Simulation summary

| Compound | Symmetry | Theory | Remark | ΔHf [eV/atom] |
|---|---|---|---|---|
| RbMoO3Cl | P21/m | r2SCAN | - | -2.0 |
| manganese titanium vanadium oxide (MnTiVO4) | Cm | N12 | not the ground state; doubtful: it includes the strain energy of another functional's geometry | -2.1 |
| magnesium beryllium mercury sulfide (MgBeHg4S6) | Cm | r2SCAN | - | -0.6 |
| Lu3Ru2Pt intermetallic | P4/mmm | LDA | doubtful: it includes the strain energy of another functional's geometry | -0.7 |
| LiAgAl2Se4 | I-42m | BLYP | - | -1.0 |
| HfTi3Sn2 | P3m1 | optB88-vdW | doubtful: it includes the strain energy of another functional's geometry | -0.3 |
| beryllium zinc telluride (Be4ZnTe5) | I-4m2 | PET-OMat-S+D3(BJ) (machine-learned potential) | - | -0.3 |
| Ba4AsBr5 | Immm | LDA | doubtful: it includes the strain energy of another functional's geometry | -2.2 |
| Zr3W intermetallic | Immm | PET-OMat-S (machine-learned potential) | - | 0.1 |
| Ca2ZrS2Se2 | I4/mmm | r2SCAN | - | -1.9 |
| scandium titanium germanide (Sc2TiGe) | Cmcm | AM05 | doubtful: it includes the strain energy of another functional's geometry | -0.4 |
| HfNb2Si2C5 | P3m1 | PET-OMat-S (machine-learned potential) | - | 0.1 |
| ZrNbPt2Pd4 intermetallic | P4/mmm | HSE06 | doubtful: it includes the strain energy of another functional's geometry | -0.8 |
| MnCr6Al5 | Cmmm | PBEsol | doubtful | 0.0 |
| W4Ta3ReSn4 intermetallic | Amm2 | PBEsol | - | 0.0 |
| Au2Ag2Sn intermetallic | C2/c | r2SCAN | - | 0.0 |
| Co4PdCu | Cm | PBEsol | - | 0.1 |
| Sc5SbTe4 | Immm | r²SCAN+D3(BJ) | - | -1.3 |
| Ti3Cu4SiGe | P-6 | vdW-DF-C09 | doubtful: it includes the strain energy of another functional's geometry | -0.4 |
| CoPd3Ge2Si2 | P4mm | PET-OMat-S (machine-learned potential) | - | -0.4 |
| BeMg3S2Te2 | R3m | r2SCAN | - | -1.2 |
| CuBiO2 | Pma2 | LDA | - | -0.7 |
| copper bismuth oxide (CuBi3O6) | P2/m | r2SCAN | - | -1.1 |
| ZrIr7 | Fm-3m | PET-OMat-S (machine-learned potential) | - | -0.4 |